First-principles data

According to r2SCAN, Ag diffusion along the coincidence-site-lattice interface between Cu(111) and Ti(0001) (coincidence lattice with 4:3 surface cells, θ = 30°, ε(Ti) = -0.6%, -0.6%) (remark: this method missed its lab check; an idealized interface; may depend on the cell's width) has a relative stability of the Ag interstitial/interstitialcy (energy above the lowest-energy Ag state there) of 1.84 eV.